Computed values

According to DD-PBE0 on r2SCAN geometries, an K atom dissolved interstitially in amorphous TeO2 (Fermi level at mid-gap) (remark: not checked against measurements; a learned potential made the glass) has a most stable charge state of 1 e.
At the HSE06 on r2SCAN geometries level, Na_Al at a c-type screw threading dislocation in aluminium nitride (P63mc, no. 186) (Burgers vector [0001], line along [0001], lowest core structure found, one defect per 10.0 Å of line) (remark: not checked against measurements) shows a ground-state charge of the core-segregated defect with EF at the middle of the band gap of -2 e, a lowest-formation-energy charge state in the bulk crystal, EF at midgap of -2 e, a Fermi level above the bulk VBM at which the defect at the core changes between charge states +2 and -1 of 2.21 eV, a Fermi level above the bulk VBM at which the defect at the core changes between charge states -1 and -2 of 2.67 eV, a charge transition level ε(+1/-1) in the bulk, relative to the VBM of 1.16 eV and a charge transition level ε(-1/-2) in the bulk, relative to the VBM of 1.83 eV.
At the HSE06 on r2SCAN geometries level, an Zn atom dissolved interstitially in amorphous Na2Si2O5 (Fermi level at mid-gap) (remark: not checked against measurements; a learned potential made the glass) shows a most stable charge state of 2 e.
According to HSE06 on r2SCAN geometries, a single Ag atom inserted into an amorphous SiN:H network with 20 at.% H (Fermi level at mid-gap) (remark: not checked against measurements; the glass is a bond-switching model; the guest binds to a flaw of the glass in some cells) has a most stable charge state of 1 e.
According to HSE06 on r2SCAN geometries, substitutional Cl on the Te site at the Te-core 30° Shockley partial in zinc telluride (F-43m, no. 216) (Burgers vector 1/6⟨112⟩, line along ⟨110⟩, glide plane (111), lowest core structure found, one defect per 17.3 Å of line) (remark: not checked against measurements) has a ground-state charge of the core-segregated defect with EF at the middle of the band gap of 1 e, a lowest-formation-energy charge state in the bulk crystal, EF at midgap of 1 e and a charge transition level ε(+1/-1) in the bulk, relative to the VBM of 1.79 eV.
At the HSE06 on r2SCAN geometries level, substitutional Cu on the In site at the In core of a Lomer dislocation in indium monophosphide (F-43m, no. 216) (Burgers vector 1/2⟨110⟩, line along ⟨110⟩, glide plane (001), core structure: 5/7 ring, one defect per 16.7 Å of line) (remark: not checked against measurements; the crystal between the cell's cores is strongly sheared) shows a ground-state charge of the core-segregated defect with EF at the middle of the band gap of 1 e, a lowest-formation-energy charge state in the bulk crystal, EF at midgap of -2 e, a charge transition level ε(0/-1) in the bulk, relative to the VBM of 0.21 eV and a charge transition level ε(-1/-2) in the bulk, relative to the VBM of 0.65 eV.
At the r2SCAN+rVV10 on r2SCAN geometries level, Co_i in Si-rich a-SiN:H with 13 at.% H (Fermi level at mid-gap) (remark: not checked against measurements; the glass is a bond-switching model; no lower charge was tried) shows a most stable charge state of -1 e.
At the r2SCAN+rVV10 on r2SCAN geometries level, an Ru atom dissolved interstitially in amorphous WO3 (Fermi level at mid-gap) (remark: not checked against measurements; a learned potential made the glass) shows a most stable charge state of 3 e.
According to HSE06 on r2SCAN geometries, As_Si at the Si core of the vacancy-type Frank partial dislocation in carborundum (P63mc, no. 186) (4H polytype, Burgers vector 1/4[0001], line along ⟨11-20⟩, fault plane (0001), lowest core structure found, one defect per 12.3 Å of line) (remark: not checked against measurements) has a ground-state charge of the core-segregated defect with EF at the middle of the band gap of 1 e, a lowest-formation-energy charge state in the bulk crystal, EF at midgap of 1 e, a Fermi level above the bulk VBM at which the defect at the core changes between charge states +1 and 0 of 1.62 eV and a Fermi level above the bulk VBM at which the defect at the core changes between charge states 0 and -1 of 1.97 eV.
At the HSE06 on r2SCAN geometries level, Cu interstitial at the Ga-core 30° Shockley partial dislocation in gallium monophosphide (F-43m, no. 216) (Burgers vector 1/6⟨112⟩, line along ⟨110⟩, glide plane (111), core structure: glide set, with its core atoms paired along the line, one defect per 15.4 Å of line) (remark: not checked against measurements) shows a ground-state charge of the core-segregated defect with EF at the middle of the band gap of 1 e, a lowest-formation-energy charge state in the bulk crystal, EF at midgap of 1 e and a charge transition level ε(+1/-1) in the bulk, relative to the VBM of 2.07 eV.
At the r2SCAN+rVV10 on r2SCAN geometries level, an extra Ge atom in amorphous Si2N2O (Fermi level at mid-gap) (remark: not checked against measurements; a learned potential made the glass; no lower charge was tried; the guest binds to a flaw of the glass in some cells) shows a most stable charge state of 0.00 e.
At the HSE06 on r2SCAN geometries level, Cu substituting for Zn at an a-type threading edge dislocation (TED) in zinc monoxide (P63mc, no. 186) (Burgers vector 1/3⟨11-20⟩, line along [0001], glide plane (1-100), core structure: 8 ring, one defect per 10.4 Å of line) (remark: not checked against measurements) shows a ground-state charge of the core-segregated defect with EF at the middle of the band gap of 0.00 e, a lowest-formation-energy charge state in the bulk crystal, EF at midgap of 0.00 e and a charge transition level ε(+1/0) in the bulk, relative to the VBM of 0.07 eV.
According to DD-PBE0 on r2SCAN geometries, an Sn atom dissolved interstitially in amorphous LaAlO3 (Fermi level at mid-gap) (remark: not checked against measurements; a learned potential made the glass) has a most stable charge state of 2 e.
According to HSE06 on r2SCAN geometries, an Ag atom dissolved interstitially in amorphous ZrSiO4 (Fermi level at mid-gap) (remark: not checked against measurements; a learned potential made the glass) has a most stable charge state of 1 e.
At the HSE06 on r2SCAN geometries level, an extra Sn atom in PSG with P:Si = 1:8 (Fermi level at mid-gap) (remark: not checked against measurements; the glass is a bond-switching model; no lower charge was tried) shows a most stable charge state of 0.00 e.
At the HSE06 on r2SCAN geometries level, Co substituting for Ga at a mixed (a+c) threading dislocation in gallium mononitride (P63mc, no. 186) (Burgers vector 1/3⟨11-23⟩, line along [0001], glide plane (1-100), lowest core structure found, one defect per 10.4 Å of line) (remark: not checked against measurements) shows a ground-state charge of the core-segregated defect with EF at the middle of the band gap of 0.00 e, a lowest-formation-energy charge state in the bulk crystal, EF at midgap of -1 e, a Fermi level above the bulk VBM at which the defect at the core changes between charge states 0 and -1 of 1.80 eV, a charge transition level ε(+1/0) in the bulk, relative to the VBM of 0.08 eV and a charge transition level ε(0/-1) in the bulk, relative to the VBM of 1.48 eV.